At the SevenNet-l3i5 (machine-learned potential) level, the Ba-Ca-Mn-Bi compound BaCaMn₂Bi₄ (P4mm, no. 99) (remark: not the ground state) shows a frequency of the lowest Γ-point optical mode (negative values denote imaginary frequencies) of -25.20 cm⁻¹.